Crystal; System; Theory; Remark; Result
a-In-Zn-O (cation ratio In:Zn = 2:1); "In atom (bonded to 4 O and 1 H; to 5 O without the defect; 2.04 Å from the defect) at an O vacancy holding two H (charge +2; as one H on metal and a hydroxyl; the missing O was bonded to 1 In and 2 Zn; nearest metals Zn at 1.7 Å, In at 2.1 Å, Zn at 2.5 Å, In at 3.4 Å and In at 3.5 Å)"; r²SCAN; "such values missed their lab check, which had only other elements; a learned potential made the glass"; "quadrupole coupling C_Q of ¹¹⁵In 239 MHz; field-gradient asymmetry η 0.59"
α-cristobalite SiO2(101) with 4.9 single silanols per nm²; "band of the bend of OH bonded to Si (the 2nd highest in wavenumber of 4 such; one mode per cell) at the reacting site after the step O-Ru(C5H5)* + HCOOH → O-Ru(O2CH)* + CpH (earlier: RuCp2 binds at O-H and loses Cp as CpH), 1.6 nm² cell"; rev-vdW-DF2; "such values missed their lab check in r2SCAN+rVV10; the product may have lower forms"; harmonic wavenumber 985 cm-1
aqueous-phase ligand exchange [Ce(C₆H₄O₂)(H₂O)₆]⁺ + C₆H₄O₂²⁻ → [Ce(C₆H₄O₂)₂(H₂O)₄]⁻ + 2 H₂O; ligand, in any protonation state: catecholate; ωB97M-V/SMD//B3LYP-D4 with 12 explicit outer waters; "this method missed its lab check; the method's mean absolute error on like measurements is 2.5 log units"; "log10 of the binding constant at 25 °C 7.9; standard Gibbs energy of reaction at 25 °C -44.9 kJ/mol"
decomposition of Al(CH₃)₂Cl* to Al(CH₃)₂* + Cl* over aluminum-terminated Al₃Ta(110) with preadsorbed iodine (5.7 atoms/nm²); slab cell with a surface area of 1.4 nm²; harmonic transition-state theory on rev-vdW-DF2; "this method missed its lab check on clean surfaces' barriers; the layer rearranges into a higher form than its reference, and a lower one may exist; may be too fast, as any rise to the separated fragments isn't counted"; "log10 of the forward rate constant in s⁻¹ (200 °C) 5.4; log10 of the forward rate constant in s⁻¹ (300 °C) 6.6; log10 of the forward rate constant in s⁻¹ (400 °C) 7.4"
borophosphosilicate glass with three B and two P to 14 Si (modelled as Si28B6P4O75); reaction P-O + CH3OH → P-OCH3 + H-O of one molecule with one P-O bond, at one 1.59 Å bond picked as typical, with the attacked P bonded to 4 O, and the leaving O to 1 P and 1 Si at an angle of 129° to the bond, before the molecule comes; r2SCAN+rVV10; the glass is a bond-switching model; "Bader charge of the attacked P 3.75 e; Bader charge of the leaving O -1.60 e"
(2×1)-reconstructed Si(100) surface with each dimer bearing one H and one OH, the latter always on the same side of the row, and then 3.4 × 10¹⁴ cm⁻² of F put in place of OH; recoil ejection of SiF from the surface, whole SiF group kicked along the outward surface normal, 3 Si–Si bonds to the surface, group's Si atom 1.51 Å below the topmost atom, 1.18 nm² cell, 0 K; HSE06 on r2SCAN geometries; the same calculation in r2SCAN missed its lab check on differences between elements' cohesive energies; frozen-atom removal energy (to take neutral SiF far away with every atom frozen) 6.46 eV
a-Ga-Zn-O (cation ratio Ga:Zn = 2:1); "O atom (bonded to 2 Ga and 2 Zn; 2.84 Å from the defect) at an O vacancy (charge 0; the missing O was bonded to 3 Ga; nearest metals Ga at 1.5 Å, Ga at 1.9 Å, Ga at 2.2 Å, Ga at 3.1 Å and Zn at 3.4 Å)"; HSE06 on r2SCAN geometries; "such values missed their lab check; a learned potential made the glass; includes a lasting rearrangement of the glass"; quadrupole coupling C_Q of ¹⁷O 2.99 MHz
Si vacancy near the interface of HfO₂/SiO₂ on Si (110); 4.4 Å into the Si from interface 4, the lower (110) face of Si against SiO2, at a site bonded to 4 Si; HSE; one site in one model; "net spin moment (charge state +2) 0.00 μB; shortest distance across the vacancy, Si-Si (charge state +2) 2.89 Å"
isolated Sb adatom at the B-type step (triangular microfacet) on Cu(111); -; r2SCAN+rVV10; -; "distance to the nearest Cu atom (at the step's foot) 2.61 Å; Bader charge (at the step's foot) 0.00 e; magnitude of its Hirshfeld spin moment (at the step's foot) 0.00 μB"
amorphous In-Ga oxide (In:Ga = 1:5); "O atom (bonded to 2 In and 2 Ga; 3.97 Å from the defect) at an O vacancy (charge +2; the missing O was bonded to 1 In and 2 Ga; nearest metals Ga at 1.7 Å, Ga at 2.3 Å, In at 2.5 Å, Ga at 3.0 Å and Ga at 3.2 Å)"; r²SCAN; "not checked against measurements; a learned potential made the glass; without the cell's charged background, about 0.2 eV higher per unit of positive charge; with the core hole its sign may differ"; "initial-state O 1s binding-energy shift (relative to its element's mean in the defect-free film) 1.04 eV; initial-state O 1s binding-energy shift (relative to the same atom without the defect) 0.15 eV"
second transition state in the aqueous cleavage of the Si-N bond of Si(OSiH3)2(NH2)-NHSiH3 (a cluster model of silicon oxynitride) by OH⁻ with N(CH3)4⁺; "3 further explicit waters, etchant at 1 mol/L, its parts already together, associative path; at this point: Si-N breaks and 2 H transfers"; B3LYP-D4/C-PCM; -; "Si-N distance (bond to the leaving group) 1.964 Å; magnitude of the imaginary frequency 1053 cm-1"
beta-Si₃N₄; magnesium substituting for silicon neighboring a silicon antisite on the nitrogen site (MgSi–SiN), at the N site with 3 Si neighbors (average distance 1.73 Å), spin moment 1 μB in the 0 charge state and 0 μB in the -1 charge state, with the -1 charge state in a metastable structure; HISS; such values missed their lab check; "vertical emission energy if radiative (electron capture at charge 0) 1.27 eV; vertical photoionization energy (electron release from charge -1) 3.12 eV; vertical emission energy if radiative (hole capture at charge -1) 3.51 eV; vertical photoionization energy (hole release from charge 0) 5.35 eV"